[transition-state theory on HSE06-D3(BJ)//r2SCAN+rVV10] dried amorphous SiO2 surface exposing strained Si sites (free OH density 1.4 nm⁻²), reaction [C6H5N]H* + MoCl5 → [C6H5N]MoCl4* + HCl at a full inhibitor layer of aniline (bound by aniline → C6H6N* + H*; 1.4 per nm²), less one molecule per cell,, 1.45 nm² surface unit cell, gas-phase pressure of 10 Pa (remark: not checked against measurements; one patch of a glass that a learned potential made; the slab has a lower form; with estimated vibrations): log10 k_fwd (k_fwd in s⁻¹, adsorbed reactant) at 400 °C = -3.0
[transition-state theory on optB88-vdW//r2SCAN+rVV10] bare Ru(0001), reaction [C5H14NSi]* + Hf(OtBu)4 → OtBu* + [C5H14NSi]Hf(OtBu)3* (Hf(OtBu)4 = tetrakis(tert-butoxo)hafnium) at a full inhibitor layer of (dimethylamino)trimethylsilane (bound by SiMe3(NMe2) → SiC5H14N* + ½ H2; 1.9 per nm²), 1.57 nm² cell, gas at 10 Pa (remark: not checked against measurements; a structure isn't fully relaxed; from a constrained structure, not a true saddle; with estimated vibrations): log10 k_fwd (k_fwd in s⁻¹, adsorbed reactant) at 250 °C = -10.8
[transition-state theory on ωB97M-V//r2SCAN+rVV10] amorphous Al2O3 with 7.2 OH per 100 Å² of surface, reaction BuNH2 → C4H10N* + H* (by N-H scission; BuNH2 = butylamine), 1.11 nm² surface unit cell, gas-phase pressure of 10 Pa (remark: r2SCAN+rVV10 missed its lab check on sticking probabilities; one patch of a glass that a learned potential made; the slab has a lower form; with estimated vibrations): log10 k_fwd (k_fwd in s⁻¹, adsorbed reactant) at 250 °C = -0.3
[transition-state theory on ωB97M-V//r2SCAN+rVV10] amorphous HfO2 with 6.7 OH per 100 Å² of surface, reaction O-H* + Hf(NEtMe)4 → O-Hf(NEtMe)3* + HNEtMe (Hf(NEtMe)4 = tetrakis(ethylmethylamido)hafnium) at a full inhibitor layer of acetic acid (bound by AcOH + OH* → C2H3O2* + H2O; 6.7 per nm²), less one molecule per cell,, 1.19 nm² surface unit cell, gas-phase pressure of 10 Pa (remark: not checked against measurements; a surface atom is drawn up, over an unknown barrier; crowded by its periodic images; from a constrained structure, not a true saddle; one patch of a glass that a learned potential made; the true top may be higher; with estimated vibrations): log10 k_fwd (k_fwd in s⁻¹, adsorbed reactant) at 250 °C = 3.0
[transition-state theory on optB88-vdW//r2SCAN+rVV10] a-Si3N4 with 4.3 NH2/nm² and 4.3 NH/nm², reaction SiH2I2 → SiH2I* + I*, 1.16 nm² surface unit cell, gas-phase pressure of 10 Pa (remark: r2SCAN+rVV10 missed its lab check on sticking probabilities; its edge-sharing tetrahedra may be unusually reactive; one patch of a glass that a learned potential made; the adsorbed molecule has a nearly broken bond; the slab has a lower form; with estimated vibrations): log10 k_fwd (k_fwd in s⁻¹, adsorbed reactant) at 250 °C = 3.1